am-InGaZnO4, O atom (bonded to 1 In, 1 Ga and 1 Zn; 3.15 Å from the defect) at an O vacancy holding one H (charge +1; as H on metal; the missing O was bonded to 2 In and 2 Zn; nearest metals Zn at 1.9 Å, In at 2.0 Å, In at 2.4 Å, Zn at 2.5 Å and Zn at 3.8 Å); HSE06 on r2SCAN geometries (remark: such values missed their lab check; a learned potential made the glass); ¹⁷O quadrupolar coupling constant C_Q 5.26 MHz